DFT results

CsRbGeBr4 [I4mm, no. 107] was studied in r²SCAN+D3(BJ)-ATM (remark: without LO-TO splitting), where its ω_max(Γ) equals 133 cm⁻¹.
Within r²SCAN, Ba2Ag [I4/mmm, no. 139] is found to have a cell length a of 4.140 Å, a lattice constant c of 15.31 Å, a density ρ of 4.841 g/cm^3 and a mean nearest-neighbor separation of 3.511 Å.
Within r²SCAN, In4Sn4Bi3Sb [P-43m, no. 215] is found to have a highest zone-center phonon frequency of the computed cell of 98.51 cm⁻¹.
Within MACE-MPA-0 (machine-learned potential), LaAuZn2Ga [I4mm] (remark: without LO-TO splitting) is found to have an ω_max(Γ) of 172 cm⁻¹.